Computed values

compound	symmetry	system	functional	result
hexagonal Mg$_6$LuSc	P$\bar{6}$m2, #187	+3.6% shear strain between [11-20] and [0001]	GGA-PBEsol	DOS near E$_F$ (about ±0.2 eV) 0.864 states/eV per atom; total energy per atom referenced to zero strain 1.622 meV per atom; tangential stress 0.667 GPa
trigonal TaVC	P3m1, #156	-	GGA-PBE	enthalpy of formation -0.5 eV atom⁻¹
cubic ZnTiAg$_2$	Fm$\bar{3}$m, #225	on the lattice of ZnTiPt2	r²SCAN	average nearest-neighbor distance 2.688 angstrom; average Ag-site bond length (8 nearest neighbors) 2.688 angstrom
cubic perovskite CsCdF3	Pm-3m	+2% uniaxial strain along [110]	GGA-PBEsol	volume 18 Å³/atom